BaSrMo2O8 (No. 82) was studied in PET-OMAD-S (machine-learned potential), where its Hill shear modulus equals 27.76 GPa, its Young's modulus (Voigt–Reuss–Hill average) equals 72.73 GPa, its highest Γ-point phonon frequency of the simulation cell equals 877.4 cm⁻¹, its E_mix (ref. BaMoO4 and SrMoO4, both I41/a) equals 8.544 meV per atom, its isotropic Poisson ratio (VRH) equals 0.310 and its longitudinal wave speed cL in a polycrystal equals 4.541 km s⁻¹.
Within rev-vdW-DF2, K2PdF4 (No. 123) (remark: doubtful) is found to have a CBM effective mass of 2.39 m₀.
Pb2TeSe (No. 123) was studied in GFN1-xTB (tight binding) (remark: doubtful: the cell and its end members may not have kept one structure), where its E_mix (ref. PbSe and PbTe, both Fm-3m) equals 39.53 meV per atom.
C15 TaV2 (Fd-3m) was studied in PW91, where its density of states N(E) averaged over approximately EF ± 0.2 eV equals 1.274 states/eV per atom.